First-principles data

hexagonal Mg3N2 (P6_3/mmc), at 300 K | r²SCAN | lattice thermal conductivity within one 100 nm grain (a) 7.2 W/(m K) | lattice thermal conductivity within one 100 nm grain (b) 7.2 W/(m K) | lattice thermal conductivity within one 100 nm grain (c) 10 W/(m K)
wurtzite AlP | r²SCAN | energy above hull 5 meV/atom | cohesive energy 4.23 eV/atom | density 2.34 g/cm³ [experiment: AlP (cubic, F-43m): density = 2.4 g/cm³ (300 K); AlP (sphalerite, F-43m): cohesive energy = 186.85 kcal/mol, or 4.0513 eV per atom (heat of atomization from formation and evaporation heats)]
rhombohedral YZnPO (R-3m), at 600 K | r²SCAN | lattice thermal conductivity within one 100 nm grain (a) 3.3 W/(m K) | lattice thermal conductivity within one 100 nm grain (b) 3.3 W/(m K) | lattice thermal conductivity within one 100 nm grain (c) 1.9 W/(m K)
Y6ZrO12 (R-3) | r²SCAN | mean on site force constant (Y) 217 N/m | mean on site force constant (Zr) 326 N/m | mean on site force constant (O) 157 N/m
Ca3PtAl3Ge2 (P-62m) | r²SCAN | plasma energy (a) 3.5 eV | plasma energy (c) 2.9 eV
orthorhombic Rb2Li5B7O14 (Ama2) | r²SCAN | largest longitudinal e 0.51 C/m² | largest longitudinal d 3.1 pC/N | largest shear d 4.2 pC/N | size of hydrostatic d 0.3 pC/N | largest longitudinal g 54.2 mV m/N | largest thickness coupling k2 2.5 %
orthorhombic Ge2SeS (Pmc2_1), at 300 K | r2SCAN+rVV10 | lattice thermal conductivity 4.8 W/(m K) | isotopically pure lattice thermal conductivity 5.0 W/(m K) | lattice thermal conductivity in 100 nm grains 3.5 W/(m K) | lattice thermal diffusivity 2.8 mm²/s | isochoric heat capacity 1.75 MJ/(m³ K) | heat capacity weighted anharmonic linewidth percent of frequency 1.2
Sr2Sb2O2S3 (C2/m), electrons | r2SCAN + SOC | highest power factor over relaxation time (300 K) 12 ×10¹⁰ W/(m K² s) | highest power factor over relaxation time (600 K) 28 ×10¹⁰ W/(m K² s) | highest power factor over relaxation time (900 K) 42 ×10¹⁰ W/(m K² s)
monoclinic FeAs4 (C2/m), hole transport | HSE06 + SOC | Seebeck coefficient at 300 K (doping 1e+18 per cm³) 405 μV/K | Seebeck coefficient at 300 K (doping 1e+19 per cm³) 213 μV/K | Seebeck coefficient at 300 K (doping 1e+20 per cm³) 72 μV/K | Seebeck coefficient at 300 K (doping 1e+21 per cm³) 21 μV/K
Ca4O(PO4)2 (P21) | r²SCAN (remark: signs depend on the cell's orientation) | Pockels coefficient (r41) 0.50 pm/V | Pockels coefficient (r22) -0.46 pm/V | Pockels coefficient (r43) -0.26 pm/V | Pockels coefficient (r61) 0.14 pm/V | Pockels coefficient (r12) 0.11 pm/V | Pockels coefficient (r63) 0.03 pm/V
LaTiSbO6 (P312), holes | r2SCAN + SOC (remark: The holes are so heavy that they may hop rather than move in bands, which the calculation assumes) | Seebeck coefficient at 900 K (doping 1e+18 per cm³) 908 μV/K | Seebeck coefficient at 900 K (doping 1e+19 per cm³) 710 μV/K | Seebeck coefficient at 900 K (doping 1e+20 per cm³) 511 μV/K | Seebeck coefficient at 900 K (doping 1e+21 per cm³) 313 μV/K
monoclinic CaGaF5 (C2/c), at 300 K | r²SCAN | cubic forces at classical thermal displacements percent of harmonic 18 | four phonon percent of heat carrying phonons scattering 32 | tunnelling percent of conductivity 25